Calculated properties

silicon vacancy close to the interface between a SiO2 overlayer and 4H-SiC(11-20), d = 0.7 Å into 4H-SiC (interface 1), bonds to 3 C + 1 O by r2SCAN (remark: one site in one model; shallow levels aren't counted; the defect moves or rebonds away from this site; includes a wider rearrangement of the stack; its rebonding leaves an atom further out short of a bond) -> q(EF = E_VBM), 4H-SiC 2 e, stable charge state at the CBM of 4H-SiC -2 e